Computed values

At the DD-PBE0 level, rhombohedral Sr₂CuO₂Cl (R3̄m, #166) (same cell size and shape as Sr₂CuO₂Br) shows a calculated minimum vertical band gap of 5.291 eV. According to GGA-PBEsol, tetragonal ordered SrS₀.₂Se₀.₈ (I4/mmm, #139) has a cell volume per atom of 29 Å^3/atom. At the r²SCAN level, cubic AuGeSb (P2₁3, #198) (same cell size and shape as AuSnSb) shows a N(E) within ~0.4 eV of E_F of 0.440 states/eV per atom. According to r²SCAN, orthorhombic Zr₂MgAl (Cmmm, #65) has a N(E) within ~0.2 eV of E_F of 0.744 states/eV per atom, an isotropically averaged Drude plasma energy of 3.781 eV and a product of resistivity and electron mean free path, averaged over directions of 15.18 10⁻¹⁶ Ω m². At the vdW-DF2 level, trigonal SrRuTeO₆ (P312, #149) shows a min. optical phonon freq. at Γ (imag. as negative) of 128.1 1/cm. According to GGA-PBEsol, cubic IrGe (P2₁3, #198) has a N(E) within ~0.2 eV of E_F of 0.174 states/eV per atom, a VRH shear modulus G of 58.69 GPa, an E_VRH of 162.2 GPa, an elastic stiffness constant C11 of 316.3 GPa, an elastic stiffness constant C12 of 184.8 GPa and an elastic stiffness constant C44 of 54.40 GPa. According to PET-OMat-S (machine-learned potential), trigonal AgAuIn₂ (P3̄m1, #164) has a min. optical phonon freq. at Γ (imag. as negative) of 62.19 1/cm. At the r²SCAN level, orthorhombic Pt₂IrGe (Fmmm, #69) shows a calculated band-gap energy of 0.0 eV.